Computed values

r2SCAN molecular dynamics gives a recoiling O atom in Al2O3 (corundum structure, bonded to 4 Al, 190-atom cell at 0 K, kicked along [-0.77 -0.23 1 0.05], 53° from pointing at a bonded neighbour, on a line that passes 0.6 Å from the O atom 2.5 Å ahead) (remark: this method missed its lab check in oxides) a displacement threshold energy E_d for creating a stable defect of any kind of 23.7 eV and a displacement threshold T_d for generating any Frenkel pair of 23.7 eV.